Simulation summary

Q: What does r2SCAN+rVV10 give for 3C-Ag (111) on a cubic HfW2 (110) substrate?
A: The work of separation per unit area is 3.09 J/m2, the shortest interatomic distance across the interface is 2.76 Å and the ΔΦ (Ag relative to HfW2) is 0.283 eV.

Q: What does r2SCAN+rVV10 give for W (110) on a rock salt-type TaC (110) substrate?
A: The interface separation energy is 5.48 J/m2, the work of adhesion (capped at twice the metal surface energy) is 5.48 J/m2, the angle of contact is 66.4 deg and the equilibrium interfacial distance d0 is 1.96 Å.